r²SCAN predicts that a free-standing 0.76 nm thick (111) film of CoSi (P213) (12 atomic layers, unlike faces with the top one Co-terminated and cut 0.71 Å above the next Si layer, with 3 O atoms/nm² adsorbed in an ordered layer on the top face) (remark: magnetic here, unlike the bulk, perhaps spuriously) has a vertical distance of oxygen above the slab's uppermost atom of 0.74 angstrom and a minimum distance between adsorbed O and its nearest Si neighbor of 1.86 angstrom. r²SCAN gives a substrate-free layer, 1.11 nm thick, parallel to the (001) plane of NiSi (nickel monosilicide) (Pnma) (16-atomic-layer slab, Si-terminated on both sides, unrelaxed spacing of 0.59 Å to the subsurface Ni layer, ordered O adlayer of 5.9 atoms/nm² on the top surface) a vertical distance of oxygen above the slab's uppermost atom of 0.76 angstrom and a minimum distance between adsorbed O and its nearest Si neighbor of 1.60 angstrom.